With GGA-PBEsol, we obtain for a neutral C self-interstitial (C_i) in Hf3Ta2NbC6 (space group P-1) (supercell of 24 atoms) an electronic DOS in a window of about ±0.4 eV centered on the Fermi energy of 0.253 states/eV per atom.

Calculations on a Bi atom occupying a Sr lattice site (Bi_Sr) in distrontium copper trioxide (space group Immm) (1 out of 10) with GGA-PBEsol yield an electronic DOS in a window of about ±0.4 eV centered on the Fermi energy of 0.175 states/eV per atom.

Calculations on a neutral Ni-on-Mg antisite in MgNiSi (space group P4/nmm) (48-atom cell) with GGA-PBEsol yield an electronic DOS in a window of about ±0.4 eV centered on the Fermi energy of 0.541 states/eV per atom.

Calculations on a neutral La vacancy (next to 4 As and 2 Se) in La4As3Se (space group P2/c) (32-atom cell) with HISS yield an electronic DOS in a window of about ±0.4 eV centered on the Fermi energy of 0.127 states/eV per atom.

With r²SCAN, we obtain for a neutral Zn vacancy (Vac_Zn) in VRu2Zn (space group Fm-3m) (supercell of 32 atoms) an electronic DOS in a window of about ±0.4 eV centered on the Fermi energy of 0.887 states/eV per atom.

With MS-B86bl, we obtain for Ca5Sn2Sb (space group I4/mcm) an electronic DOS in a window of about ±0.4 eV centered on the Fermi energy of 0.305 states/eV per atom.

Calculations on a Ga atom occupying an In lattice site (Ga_In) (6-fold site) in In3S4 (space group I41/amd) (1 out of 12) with SCAN+rVV10 yield an electronic DOS in a window of about ±0.4 eV centered on the Fermi energy of 0.302 states/eV per atom.

With r2SCAN+D3(BJ)-ATM, we obtain for a neutral Zr vacancy (V_Zr) (site 2 of 3) in ordered Hf0.375Zr0.375Ti0.25N (space group Cm) (supercell of 48 atoms) an electronic DOS in a window of about ±0.4 eV centered on the Fermi energy of 0.313 states/eV per atom.

With r²SCAN, we obtain for Sr2RhPt3Si4 (space group P-4m2) an electronic DOS in a window of about ±0.4 eV centered on the Fermi energy of 0.450 states/eV per atom.

Calculations on Bi substituting for Sb in MgAgSb (space group I-4c2) (1 in 8) with mBEEF yield an electronic DOS in a window of about ±0.4 eV centered on the Fermi energy of 0.109 states/eV per atom.

With r²SCAN, we obtain for HfZrCN (space group P3m1) an electronic DOS in a window of about ±0.4 eV centered on the Fermi energy of 0.237 states/eV per atom.

Calculations on YZr2Zn9 (space group R-3m) with vdW-DF3-opt1 yield an electronic DOS in a window of about ±0.4 eV centered on the Fermi energy of 0.678 states/eV per atom.

With HISS, we obtain for YAlSi (space group P31m) an electronic DOS in a window of about ±0.4 eV centered on the Fermi energy of 0.311 states/eV per atom.

With r²SCAN, we obtain for a neutral Ir vacancy (V_Ir) in LaIrAl (space group Pnma) (supercell of 24 atoms) an electronic DOS in a window of about ±0.4 eV centered on the Fermi energy of 0.577 states/eV per atom.

Calculations on a neutral P vacancy (V_P) in In2GaP2As (space group P-3m1) (supercell of 24 atoms) with r²SCAN yield an electronic DOS in a window of about ±0.4 eV centered on the Fermi energy of 0.329 states/eV per atom.

With GGA-PBEsol, we obtain for B1 hafnium mononitride an electronic DOS in a window of about ±0.4 eV centered on the Fermi energy of 0.298 states/eV per atom.

Calculations on a N atom occupying a Se lattice site (N_Se) (site 3 of 6) in NbWMoSe6 (space group Cm) (1 out of 18) with r2SCAN+SOC yield an electronic DOS in a window of about ±0.4 eV centered on the Fermi energy of 0.380 states/eV per atom.

Calculations on a neutral Ca vacancy (site 1 of 3) in SrCa5Ag6 (space group P2/m) (24-atom cell) with HSE12s yield an electronic DOS in a window of about ±0.4 eV centered on the Fermi energy of 0.513 states/eV per atom.

With r2SCAN+SOC, we obtain for TaNi9Sb2 (space group P4/mmm) an electronic DOS in a window of about ±0.4 eV centered on the Fermi energy of 0.637 states/eV per atom.

With GGA-PBEsol, we obtain for Zr2MoSi2 (space group P4/mbm) an electronic DOS in a window of about ±0.4 eV centered on the Fermi energy of 0.408 states/eV per atom.

Calculations on a Zn atom occupying a Fe lattice site (Zn_Fe) in FeIr4 (space group C2/m) (1 out of 6) with GGA-PBEsol yield an electronic DOS in a window of about ±0.4 eV centered on the Fermi energy of 0.927 states/eV per atom, a DOS spin polarization near EF of 1.00 %, a total magnetic moment per cell of 2.586 Bohr magnetons and a largest atomic spin magnetic moment of 2.443 Bohr magnetons.

With HSE, we obtain for a Si atom occupying a C lattice site (Si_C) in Zr8C3N4O (space group R-3m) (1 out of 6) an electronic DOS in a window of about ±0.4 eV centered on the Fermi energy of 0.236 states/eV per atom.

Calculations on a neutral Sn-on-Fe antisite (next to 8 Fe and 3 Sn) in Fe5Sn (space group P-3m1) (36-atom cell) with HSEsol yield an electronic DOS in a window of about ±0.4 eV centered on the Fermi energy of 0.281 states/eV per atom, a DOS spin polarization near EF of -19.94 % and a largest atomic spin magnetic moment of 3.001 Bohr magnetons.

Calculations on a Ga atom occupying a Sn lattice site (Ga_Sn) (site 3 of 4) in TaSn4S7Se3 (space group P3m1) (1 out of 12) with r2SCAN+D3(BJ) yield an electronic DOS in a window of about ±0.4 eV centered on the Fermi energy of 0.214 states/eV per atom.

With DFT-LDA, we obtain for a Pb atom occupying an In lattice site (Pb_In) (4-fold site) in CaIn5O8 (space group F-43m) (1 out of 20) an electronic DOS in a window of about ±0.4 eV centered on the Fermi energy of 0.076 states/eV per atom.

Calculations on a Cu atom occupying a Ga lattice site (Cu_Ga) (4-fold site) in Ca2ZnGa3Al4 (space group P-4m2) (1 out of 12) with r²SCAN (remark: doubtful) yield an electronic DOS in a window of about ±0.4 eV centered on the Fermi energy of 0.214 states/eV per atom.

Calculations on La2Y2O (space group P4/mmm) with GGA-PBEsol yield an electronic DOS in a window of about ±0.4 eV centered on the Fermi energy of 0.989 states/eV per atom.

Calculations on a Li atom occupying a Cu lattice site (Li_Cu) in Y3Cu4Si4 (space group C2/m) (1 out of 12) with r²SCAN yield an electronic DOS in a window of about ±0.4 eV centered on the Fermi energy of 0.223 states/eV per atom.

With r²SCAN, we obtain for Fe5Co3 (space group Im-3m) an electronic DOS in a window of about ±0.4 eV centered on the Fermi energy of 0.320 states/eV per atom, a DOS spin polarization near EF of -18.09 %, a largest atomic spin magnetic moment of 2.956 Bohr magnetons and a M_orb for the most magnetic atomic species of 0.051 Bohr magnetons.

With HISS+SOC, we obtain for an O atom occupying a P lattice site (O_P) in BaPd2P4 (space group I4/mmm) (1 out of 16) an electronic DOS in a window of about ±0.4 eV centered on the Fermi energy of 0.161 states/eV per atom.

Calculations on a Pd atom occupying a Pt lattice site (Pd_Pt) in Hf5Co2Pt (space group Fmmm) (1 out of 4) with HSE12s yield an electronic DOS in a window of about ±0.4 eV centered on the Fermi energy of 0.798 states/eV per atom.

With BEEF-vdW, we obtain for V3S5 (space group P-1) an electronic DOS in a window of about ±0.4 eV centered on the Fermi energy of 0.574 states/eV per atom, a DOS spin polarization near EF of 10.83 % and a largest atomic spin magnetic moment of 1.560 Bohr magnetons.